compound & case & method & remark & result \\
\hline
Ca-site vacancy at the Ca-terminated surface of the CrB-type CaSi(010) slab & bulk-truncated surface, most stable termination & r2SCAN + transition-state theory with r2SCAN vibrations & this method missed its lab check on pure metals' adatoms; uses lower magnetic states in which it wasn't relaxed & log10[D$_d$ (cm²/s)] along [001] at T = 300 °C -13.8; log10 of the mass-transfer surface diffusivity δ$_s$·D$_s$ in cm^3/s along [001] at 100 °C, stoichiometric composition -39.4; log10 of the mass-transfer surface diffusivity δ$_s$·D$_s$ in cm^3/s along [001] at 300 °C, stoichiometric composition -28.9; log10 of the mass-transfer surface diffusivity δ$_s$·D$_s$ in cm^3/s along [001] at 400 °C, stoichiometric composition -26.0 \\
gas-phase dissociation Hf(NMe2)(OH)3 → Hf(NMe2)(OH)2 + OH & - & ωB97M-V//ωB97X-D3(BJ) & not checked against measurements & BDE(0 K) 5.66 eV \\